Simulation summary

Compound; Theory; TS Sc···C distance (bond cleavage) [Å]; Absolute value of the transition-state imaginary frequency, frozen slab [cm^-1]; net Bader charge on the adsorbate in the activated complex [e]; ZPE correction to E_a,fwd [eV]
Sc(CH3)Br2* fragmentation step giving ScBr2* + CH3* on an Al3Sc(111) slab with an Al/Sc mixed termination; rev-vdW-DF2; 3.07; 173; -0.70; -0.02